Simulation summary

compound; space group; case; functional; electronic DOS in a window of about ±0.4 eV centered on the Fermi energy [states/eV per atom]
CaPd4In2Sn; No. 166; -; HSEsol; 0.266
PdNiCuSn; No. 119; point defect Bi_Sn, 1-in-8 replacement; vdW-DF3-opt2; 0.476